Within ωB97M-V/SMD//B3LYP-D4, the fourth transition state in the aqueous cleavage of the Si-N bond of Si(NH2)2F-N(SiH3)2 (a cluster model of silicon nitride) by acid hydrolysis with H3O⁺ (3 further explicit waters, etchant at 1 mol/L, associative path; at this point: Si-O forms) is found to have a Wiberg bond order between the central Si and the leaving N of 0.69, an IAO charge on the central Si atom of 1.83 e, an IAO partial charge of the leaving nitrogen atom of -1.34 e and a bond order (Wiberg) of the nascent Si–O bond of 0.09.
The reaction C2H3O2* + H2 → AcOH + H* at a full inhibitor layer of acetic acid (bound by AcOH + OH* → C2H3O2* + H2O; 3.4 per nm²) on amorphous SiO2 with 4.1 OH/nm² (1.45 nm² cell) was studied in r2SCAN+rVV10 (remark: one patch of a glass that a learned potential made; the slab has a lower form), where its d_TS(H–O) of the bond formed in the reaction equals 1.13 Å, its d_TS(H–Si) of the bond formed in the reaction equals 1.66 Å, its H-H separation in the transition state, bond broken in the reaction equals 1.08 Å, its d_TS(O–Si) of the bond cleaved in the reaction equals 1.81 Å, its lower limit on the imaginary-mode wavenumber at the TS equals 398 cm-1 and its zero-point correction to the TS energy referenced to the separated reactants equals 0.16 eV.
An inhibitor layer of pyridine (bound by pyridine → pyridine*) on bare Ru(0001) surface (1.57 nm² cell) was studied in r2SCAN+rVV10 (remark: this method missed its lab check on layers' densities and losses), where its mean reaction energy of the molecules added between 0 and 0.6 per nm² equals -2.84 eV, its mean reaction energy of the molecules added between 0.6 and 1.3 per nm² equals -2.59 eV, its mean reaction energy of the molecules added between 1.3 and 1.9 per nm² equals -2.44 eV, its mean reaction energy of the molecules added between 1.9 and 2.5 per nm² equals -2.02 eV and its mean reaction energy of the molecules added between 2.5 and 3.2 per nm² equals 0.58 eV.
the reactant complex of the gas-phase reaction MoH2Cp2 + cyclo[OSiH2OSiH2OSiH2OSiH2] → MoH(OSiH2OSiH2OSiH2OSiH3)Cp2 (singlet; second reactant: a molecular model of a siloxane ring of four Si; surface modeled: silica) was studied in ωB97M-V//ωB97X-D3(BJ) (remark: not checked against measurements), where its enthalpy at 298 K with respect to the infinitely separated reactants equals -34.5 kJ mol⁻¹.
Within LAK on r2SCAN geometries, an O atom (bonded to 3 In and 1 Zn at 2.10 to 2.21 Å) in amorphous In-Zn oxide (In:Zn = 2:1) (defect-free, quenched sample 2) (remark: such values missed their lab check; a learned potential made the glass) is found to have a NQCC C_Q for ¹⁷O of -2.49 MHz.
Within ωB97M-V//ωB97X-D3(BJ), the oxidative addition Rh(acac)(cod)(g) + H2(g) → RhH2(acac)(cod)(g) (acac: acetylacetonate, cod: 1,5-cyclooctadiene) is found to have an Eckart tunnelling factor κ at 100 °C for the highest TS of 1.6, an Eckart tunnelling factor κ at 200 °C for the highest TS of 1.4, an Eckart tunnelling factor κ at 300 °C for the highest TS of 1.2 and an Eckart tunnelling factor κ at 400 °C for the highest TS of 1.2.
Within r2SCAN + T-matrix and Boltzmann transport, Er on Si's site in β-Si3N4 in P63/m (charge -1, no free-carrier scattering, 1e20 defects/cm³, averaged over directions) (remark: this method missed its lab check on dopants that give free carriers; the defect's scattering is probably a little low; this method makes the pure crystal's conductivity far too high) is found to have a κ_L (300 K, defect IFC perturbation only) of 72.0 W m⁻¹ K⁻¹.
an isolated pair of neutral Tc and Lu atoms (lowest electronic state found, spin-unrestricted) was studied in scalar-relativistic PBE0 (remark: unlike r2SCAN's), where its N↑ − N↓ at 0.4 Å separation equals 2.
Within r2SCAN-D4//ωB97X-D3(BJ), the gas-phase dissociative ionization e⁻ + dmp → (CH3)2NCH2CHCH2 + H⁺ + 2 e⁻ (parent molecule: 3-dimethylaminopropyl radical) (remark: not checked against measurements) is found to have a thermodynamic energy threshold E_thr at 0 K of 15.20 eV.
Within ωB97M-V//PBE0-D3(BJ), the gas-phase reaction GaMe2(CH2SiMe3) → GaMe2 + CH2SiMe3 (remark: not checked against measurements) is found to have a ΔH_diss(298 K) of the bond of 322.8 kJ mol⁻¹, a Gibbs free energy of reaction at 298 K and 1 bar of 269 kJ mol⁻¹, a Gibbs free energy of reaction at 500 K and 1 bar of 230 kJ mol⁻¹ and a Gibbs free energy of reaction at 700 K and 1 bar of 191 kJ mol⁻¹.
Within binary-encounter-Bethe (BEB) theory on Hartree-Fock orbitals with an ωB97M-V threshold, gaseous SnBrI3 (name: bromotriiodotin) (remark: not checked against measurements) is found to have an electron-impact ionization rate constant (Maxwellian EEDF, T_e = 2 eV) of 8.6e-16 m³/s, an electron-impact ionization rate constant (Maxwellian EEDF, T_e = 3 eV) of 6.9e-15 m³/s, an electron-impact ionization rate constant (Maxwellian EEDF, T_e = 5 eV) of 4.2e-14 m³/s and an electron-impact ionization rate constant (Maxwellian EEDF, T_e = 10 eV) of 1.9e-13 m³/s.
gaseous Mg(OH)(OEt)⁻ (doublet, anion of: ethoxo(hydroxo)magnesium) was studied in ωB97X-D3(BJ), where its minimum Mg–O distance between central atom and ligand equals 1.876 Å, its center-to-ligand d_max(Mg–O) equals 1.883 Å and its O-Mg-O bond angle equals 122 degrees.
Si3Ge (space group P-4m2) with substitutional P occupying 3.12% of the Ge sublattice (3.8×10²⁰ atoms/cm³) (ordered alloy, periodic array of neutral dopants, at the undoped r2SCAN lattice) was studied in DFT (r2SCAN) (remark: not checked against measurements), where its shift of the Fermi level relative to the conduction band edge due to spin-orbit coupling (rigid-band undoped host, same electron count) equals -0.001 eV.
Within DFT (PBEsol), the (10-14)[1-210] symmetric tilt grain boundary in hcp Ti (remark: not checked against measurements; the work of separation may be too high; may not be converged; may depend on the cell's size) is found to have an interfacial work of separation of 3.94 J/m2.
An In atom (bonded to 6 O at 2.08 to 2.36 Å) in amorphous In-Ga-Zn-O (In:Ga:Zn = 1:1:4) (defect-free, quenched sample 4) was studied in DFT (r2SCAN) (remark: such values missed their lab check, which had only other elements; a learned potential made the glass; the sign means little, as η is near 1), where its ¹¹⁵In nuclear quadrupole coupling constant (C_Q) equals -241 MHz and its EFG asymmetry parameter η equals 0.97.
Within DFT (r2SCAN), N occupying the oxygen site in amorphous 2:3:1 In-Ga-Zn oxide (at an O site originally bonded to Ga at 1.94 Å, Ga at 2.06 Å, In at 2.23 Å, In at 2.37 Å) (remark: a learned potential made the glass; not checked against measurements, and a related check on crystals missed; one site in one model) is found to have an incorporation energy of ½N2 into the O vacancy (initial charge 0, final charge -1, Fermi energy at the CBM, negative if exothermic) of -0.47 eV and an incorporation energy of ½N2 into the O vacancy (initial charge +2, final charge -1, Fermi energy at the CBM, negative if exothermic) of -0.02 eV.
gaseous CoCl2(PH3) (name: dichloro(phosphine)cobalt) was studied in ωB97M-V//ωB97X-D3(BJ), where its weight of Co-centered 3d orbitals in the vertical-ionization hole orbital equals 80 %, its weight of Cl-centered 3p orbitals in the vertical-ionization hole orbital equals 16 % and its root-mean-square (RMS) radius of the orbital from which the electron is removed in vertical ionization equals 1.2 Å.
Within LAK on r2SCAN geometries, an H atom (of a hydroxyl; nearest O at 0.982 and 1.86 Å; its O has Ga at 2.00 Å (which has 5 O), In at 2.28 Å (5 O)) at interstitial H (charge +1; as a hydroxyl; nearest metals Ga at 2.4 Å, In at 2.6 Å, Ga at 2.8 Å, Ga at 2.9 Å and Zn at 3.0 Å) in non-crystalline InGaZnO4 (remark: such values missed their lab check, which had only other elements; a learned potential made the glass; includes a lasting rearrangement of the glass) is found to have a ²H quadrupolar coupling constant (C_Q) of 0.240 MHz and an EFG asymmetry parameter η of 0.10.
the gas-phase reaction Rh(hfac)(cod) → Rh(hfac) + cod (cod: 1,5-cyclooctadiene, hfac: hexafluoroacetylacetonato) was studied in PBE0-D3(BJ) (remark: not checked against measurements; the functionals disagree widely; a ground state's spin is unsure), where its ΔH_diss(298 K) of the bond equals 372.9 kJ mol⁻¹ and its ΔrS(298 K, 1 bar) equals 232 J/(mol K).
Within CCSD(T)//PBE0-D3(BJ), the gas-phase reaction Sb(SiMe3)3 + NH3 → Sb(SiMe3)2(NH2) + SiHMe3 (remark: not checked against measurements; the barrier from the reactants' complex may be much higher) is found to have a single-step enthalpy barrier at 298 K from separated reactants of 243.2 kJ mol⁻¹.
A Mg-on-Al substitution in zinc-blende AlAs in F-43m was studied in r2SCAN with HSE06 band edges + a polaron self-interaction correction (remark: may be too deep; this method missed its lab check), where its (0/-) thermodynamic transition level above the valence band edge equals 0.30 eV and its (0/-) thermodynamic transition level below the conduction band edge equals 1.79 eV.
the aqueous-phase oxidation of Ga(OH)2(H2O)-AsH2 (a model cluster for GaAs) with H2O2 at the Ga-As bond (1 further explicit water, etchant at 1 mol/L, multistep oxidation) was studied in ωB97M-V/C-PCM//B3LYP-D4 (remark: this method missed its lab check; no saddle was found, so a constrained structure stands in for it; includes the metal's uptake of water; the metal may hold too few waters), where its G(TS2) − G(separated reactants) for the Ga–As bond-breaking step at 25 °C equals -211.8 kJ mol⁻¹.
surface dissociation of HI* to H* + I* on Rh(111) precovered by iodine (6.0 atoms nm⁻²) (1.01 nm² cell) was studied in harmonic transition-state theory on RPBE//rev-vdW-DF2 (remark: the saddle is mainly another motion than the bond's breaking), where its log₁₀(k_−1/s⁻¹), reverse step, per site with θ = 1 for each reacting adsorbate, T = 300 °C equals 4.2.
gaseous ReS (name: rhenium monosulfide) was studied in ωB97M-V//ωB97X-D3(BJ) (remark: a ground state's spin is unsure), where its multiplicity of the electronic ground state equals 6.